Simulation summary

crystal, system, method, Hirshfeld charge of the silver atom [e], Hirshfeld charge of the oxygen atom [e], Hirshfeld atomic spin population of silver, Hirshfeld atomic spin population of oxygen
gaseous AgO⁺, "triplet, cation of: silver monoxide", ωB97X-D3(BJ), 0.82, 0.18, 0.03, 1.97